compound & symmetry & theory & remark & log10 Li self-diffusivity (or upper limit) in MD simulations with a DFT-corrected force field at T = 600 K and 2% Li-site vacancy concentration [cm²/s] & log₁₀ σ_Li (ionic, 600 K, 2% of Li sites vacant, value or upper limit) [log₁₀ of S/cm] \\
\hline
KLi2(OH)3 & P21/m, No. 11 & PET-MAD corrected by r2SCAN+rVV10, by classical dynamics & an upper limit & -7.41 & -2.58 \\